Simulation summary

compound & system & method & remark & result \\
\hline
C$_2$H$_2$ on clean Si(100)-p(2×2) with buckled dimers & molecular adsorption, coverage 0.85 nm⁻² & ωB97M-V//r2SCAN+rVV10 & the same calculation in r2SCAN+rVV10 missed its lab check & adsorption energy E$_{ads}$ (negative = exothermic) -3.03 eV \\
wurtzite Al$_{0.83}$Sc$_{0.17}$N alloyed with Gd at 2.08% of the cation sites & zero pressure, one Al$_{39}$Sc$_8$GdN$_{48}$ SQS, single-domain state & r2SCAN+rVV10 & this method missed its lab check & piezoelectric coefficient d$_{33}$ 10.5 pm/V; piezoelectric coefficient d$_{31}$ -4.1 pm/V; piezoelectric coefficient d$_{15}$ -3.1 pm/V; film piezoelectric modulus d33,f under substrate clamping, along c 6.86 pm/V \\